First-principles data

N12 run on rhombohedral Au3PbSn2 in R32 finished: average DOS within approximately ±0.4 eV of the Fermi level = 0.360 states/eV per atom
r2SCAN run on monoclinic Cu8NbTaTi2 in C2/m, (010)-plane biaxial strain: -1% finished: average DOS within approximately ±0.4 eV of the Fermi level = 0.427 states/eV per atom, energy relative to the unstrained structure = 3.039 meV/atom, direction-averaged in-plane stress σip (positive for tension) = -3.723 GPa
rev-vdW-DF2 run on ZrAg5 in P4/mmm finished: average DOS within approximately ±0.4 eV of the Fermi level = 0.511 states/eV per atom
HSE06+D3(BJ) run on trigonal S4Se4TaV3 in P3m1 finished: average DOS within approximately ±0.4 eV of the Fermi level = 0.159 states/eV per atom, degree of spin polarisation around EF = 31.40 %, largest local magnetic moment (spin contribution) = 1.158 μ_B